{"compound": "C2 Cd1 Ga1 Nb4", "space_group": "P-6m2", "system": "on the lattice of Nb4InGaC2", "method": "r²SCAN", "N(E) within ~0.2 eV of E_F [states/eV per atom]": 0.382}
{"compound": "Ni1 W1", "space_group": "Pmma", "method": "optB88-vdW", "N(E) within ~0.2 eV of E_F [states/eV per atom]": 0.780, "average Fermi velocity [10⁵ m/s]": 3.835}
{"compound": "Sr", "space_group": "Im-3m", "system": "+1.5% biaxial strain in the (111) plane", "method": "GGA-PBEsol", "N(E) within ~0.2 eV of E_F [states/eV per atom]": 1.222, "average Fermi velocity [10⁵ m/s]": 2.723, "ΔE vs. the undeformed cell [meV per atom]": 1.446, "average of the two in-plane principal stresses (tension taken as positive) [GPa]": 0.514}
{"compound": "La3 Ni2", "space_group": "I4/mmm", "method": "r²SCAN", "N(E) within ~0.2 eV of E_F [states/eV per atom]": 1.122}
{"compound": "Cd1 In8", "space_group": "I4/mmm", "method": "MS-B86bl", "remark": "doubtful", "N(E) within ~0.2 eV of E_F [states/eV per atom]": 0.400}
{"compound": "Cu1 P2 Si1", "space_group": "I-42d", "method": "r2SCAN-L", "N(E) within ~0.2 eV of E_F [states/eV per atom]": 0.570}
{"compound": "Zr4SnC2Se", "space_group": "P-6m2", "method": "PBEsol+SOC", "N(E) within ~0.2 eV of E_F [states/eV per atom]": 0.362}
{"compound": "Zn2PbAs3", "space_group": "Cm", "method": "GGA-PBEsol", "remark": "doubtful: it relaxed to a cell whose proportions differ from the given one's by over 8%", "N(E) within ~0.2 eV of E_F [states/eV per atom]": 0.388}